Within HSE06, Ga2F3 (C2/m) (at 8 GPa) is found to have a d_max from F to its first coordination shell of 2.356 Å and a volume change of -12.30 %.
Within r²SCAN, Na2CuF4 (P21/c) (+2.4% biaxial strain in the (010) plane) is found to have a d_max from F to its first coordination shell of 1.950 Å.
C6FI2N3O6 (C2) (-2% uniaxial strain along [001]) was studied in HSE06+D3, where its d_max from F to its first coordination shell equals 1.316 Å and its strain averaged over the two transverse directions equals 0.919 %.
Within HSE06, RbSeO2F (P21/m) (+0.8% biaxial strain in the (001) plane) is found to have a d_max from F to its first coordination shell of 1.863 Å and an εzz (z normal to the (001) plane) of -0.416 %.
Within rVV10, C18H10F3NO6S4 (P-1) (at 2 GPa) is found to have a d_max from F to its first coordination shell of 1.368 Å and a volume change of -9.340 %.
Within r²SCAN, AgBi2F8 (C2/m) (at 10 GPa) is found to have a d_max from F to its first coordination shell of 2.747 Å and a volume change of -10.79 %.
Within HSE06, Ag5PO4F2 (Amm2) is found to have a d_max from F to its first coordination shell of 2.625 Å.
Within r2SCAN+D3(BJ), KrF3 (P21/c) (at 1.5 GPa) is found to have a d_max from F to its first coordination shell of 1.897 Å and a volume change of -7.547 %.